an O vacancy with added 2 F near the interface of amorphous HfO2 on amorphous SiO2, 5.5 Å into the amorphous HfO2 from interface 1 by HISS (remark: one site in one model; not checked against measurements) → Eb relative to 2 free F atoms (positive if bound), at fixed charge q = 0 12.52 eV, total binding energy with respect to 2 isolated F atoms (positive = stable), Fermi level at the a-HfO₂ conduction band edge 12.52 eV